First-principles data

cubic perovskite PTO, relaxed from Pmmm by DFT (PBE) => calculated band gap 1.64 eV
Li₂Al₂SiGe₃O₁₂ (#1), uniaxially strained by +1.6% along [100] by HSE06@PBE => calculated band gap 5.42 eV
ScInNb₂S₄Se₄, isolated sheet, biaxial in-plane strain ε = +4% by PET-MAD-S 1.6 (machine-learned potential) => strain energy 22.30 meV/atom, avg. in-plane σ2D (tension > 0) 2.124 N/m
Ba₂SrTi₃O₉ (#6), biaxial ε∥ = -1.2%, (001) plane by DFT (r2SCAN) => a 3.947 Å, b 3.909 Å, c-axis lattice parameter 12.20 Å, volumetric mass density 5.734 g/cc, mean nearest-neighbour distance 2.078 Å, shortest Ba–neighbor distance in the first coordination shell 2.781 Å
Zr₂TiSiO₈ (#65), uniaxially strained by -3% along [100], zero transverse strain by DFT (PBE) => calculated band gap 1.77 eV
tungsten disulfide, isolated sheet, constrained to the WSe₂ lattice by LAK => wavenumber of the lowest-lying optical phonon at the Brillouin zone centre (negative if imaginary) 277.5 1/cm
Y₃Sc₄N₇ (#166), R-3m configuration, 14% heteroatomic pairs by DFT (PBE) (remark: doubtful: it includes the strain energy of another functional's geometry) => formation enthalpy -1.78 eV per atom
NiCo₃Si₈ (#65) by DFT (PBEsol) => density of states within about 0.4 eV of the Fermi energy 0.270 states/eV per atom
BaSrPb2O6 (Pmma), Pmma order with 67% unlike pairs by DFT (r2SCAN) (remark: doubtful) => hole effective mass (harmonic mean over directions) 0.759 mₑ
FeCoPdNi (Pmmm) by PW91 => density of states within about 0.2 eV of the Fermi energy 0.715 states/eV per atom, mean Fermi velocity ⟨vF⟩ 3.462 10⁵ m/s, degree of spin polarisation around EF -59.06 %, maximum local spin moment 2.953 μB
In₂GaAs₃ (#119), constrained to the In₂GaSb₃ lattice by PET-OMat-S (machine-learned potential) => wavenumber of the lowest-lying optical phonon at the Brillouin zone centre (negative if imaginary) 53.32 1/cm
Mg₂PBr (#160) by DFT-LDA (remark: without LO-TO splitting) => highest-frequency Γ mode without LO–TO splitting 403 1/cm
Nb₂AsP (#44) by PET-OMat-S (machine-learned potential) => volume per atom 17.0 Å³/atom
cadmium metastannate (#155) by MACE-MPA-0 (machine-learned potential) => formation enthalpy -1.55 eV per atom
GeSiO₄ (#20) by HSE06@PBE => calculated band gap 6.09 eV
PtPb₄C₄Sn (#156) by r2SCAN+rVV10 (remark: doubtful: it includes the strain energy of another functional's geometry) => formation enthalpy 1.10 eV per atom